1. cubic BN, arsenic atom occupying a nitrogen lattice site (As_N), neutral: PBEsol direction-independent on-site spring constant k of arsenic 48.7 eV/Å²